An O atom (neighbours Zn at 1.89 Å (which has 4 O), In at 2.19 Å (6 O), In at 2.21 Å (5 O), In at 2.27 Å (5 O); 3.0 Å from the defect) at an O vacancy (charge 0; the missing O was bonded to 3 In and 1 Zn; nearest metals In at 2.0 Å, In at 2.1 Å, Zn at 2.5 Å, In at 2.7 Å and Zn at 2.9 Å) in amorphous In-Ga-Zn oxide (In:Ga:Zn = 3:1:1) was studied in LAK ΔSCF on r2SCAN geometries (remark: not checked against measurements; a learned potential made the glass; it may ionize in a larger cell), where its core-level O 1s binding-energy shift (relative to its element's mean in the defect-free film) equals -0.30 eV.
An O atom (bonded to 3 Al at 1.78 to 1.94 Å; 3.5 Å from the defect's centre; 3.7 Å into the amorphous Al2O3 from the other interface) at an O vacancy (charge 0; 4.4 Å into the amorphous Al2O3 from the interface) in a stack of amorphous Al2O3 on amorphous SiO2 was studied in r2SCAN ΔSCF on HSE06 geometries (remark: atoms' shifts narrowly missed their lab check; one small model of the interface; includes a wider rearrangement of the stack; atoms move off their sites), where its core-level O 1s binding-energy shift (relative to the same atom without the defect) equals 0.15 eV.